Task: estimate the r²SCAN result for orthorhombic Y2ZnGe (Pmc21, No. 26).
Answer: formation energy -0.7 eV/atom

Q: What does r²SCAN+rVV10 give for SrHgSnS4 (Ama2)?
A: The formation energy is -1.0 eV/atom.